DFT results

the (001) Zn2SnSiP4 surface in I-4 (terminated by a half-occupied layer of P over ZnSi, from the bulk band edges) was studied in DFT (r2SCAN), where its ionisation energy equals 5.87 eV.